Calculated properties

Within DFT (r2SCAN), a (11-21) slab of Sc3Rh2In3 in P-62m, No. 189 is found to have a γ_surf of 1.2 J/m².
A (21-37) slab of Pd6Al in R-3m, No. 166 was studied in DFT (r2SCAN) (remark: perhaps lowered by a distortion), where its γ_surf equals 1.5 J/m².
Within r2SCAN+rVV10, a (11-23) slab of ErBiO3 in R3c, No. 161 is found to have a γ_surf of 1.2 J/m².
Within r2SCAN+rVV10, a (011) slab of cesium tellurate (Cs2TeO4) in Pnma, No. 62 is found to have a γ_surf of 0.3 J/m².